formula	space group	case	theory	remark	result	expt.
Y2ZrInO	P4/mmm	-	HSE06	-	theoretical E_g 0.00 eV	-
tetragonal NiCoS2	P-4m2	-	rev-vdW-DF2	not the ground state	density of electronic states g(E) within roughly 0.2 eV on either side of the Fermi level 1.128 states/eV per atom; average v_F 2.884 10⁵ m/s; spin polarisation near the Fermi level -4.00 %; highest spin moment of any atom 0.144 Bohr magnetons	-
tetragonal ordered Mg0.8Zn0.2O	I4/m	ε_biax = +0.5% in the (100) plane	LDA	-	theoretical E_g 3.51 eV	-
monoclinic Hf3SnS8	P2	-	PBEsol+D3(BJ)-ATM	-	V/N 21.0 Å3/atom	-
rhombohedral InGa2Te2	R3m	-	PBEsol	-	a-axis lattice constant 4.130 angstrom; lattice constant c 26.15 angstrom; D_calc 6.570 g/cm³; mean nearest-neighbour distance 2.894 angstrom	-
monoclinic ordered Mg0.4Zn0.6S0.4Se0.2Te0.4	Cm	-	r2SCAN	-	average distance from Zn to its 4 nearest neighbors 2.494 angstrom; average distance from Mg to its 4 nearest neighbors 2.618 angstrom	-
tetragonal BaSO4	I41/amd	-	PET-OMat-S (machine-learned potential)	-	bulk modulus B_0 52 GPa	BaSO4 (barite, Pnma): bulk modulus 55 GPa (298 K, adiabatic, Voigt-Reuss-Hill average)
SrInFeF6	P3m1	on the lattice of BaInFeF6	r2SCAN	-	net spin moment 0.56 Bohr magnetons per atom	-